DFT results

[DFT-PBEsol] LiCdInTeSe₂ (space group No. 1): heat of formation = -0.66 eV/atom
[MACE-MPA-0 (machine-learned potential)] Hf4ZrCu (space group P4/mmm): heat of formation = -0.05 eV/atom
[DFT-PBEsol] Cs4Pb4I3Cl9 (space group Pm): heat of formation = -1.47 eV/atom
[DFT-r2SCAN] MnPtGe (space group No. 187): heat of formation = -0.46 eV/atom
[MACE-MPA-0 (machine-learned potential)] ZrCoHg (space group No. 189): heat of formation = -0.11 eV/atom
[DFT-PBEsol] Y₄BSe₂S (space group No. 65): heat of formation = -1.56 eV/atom
[MS-B86bl] MgAgSn (space group No. 216) (remark: doubtful: it includes the strain energy of another functional's geometry): heat of formation = -0.23 eV/atom
[SevenNet-0 (machine-learned potential)] Y2MnFe3Ge4 (space group C222): heat of formation = -0.51 eV/atom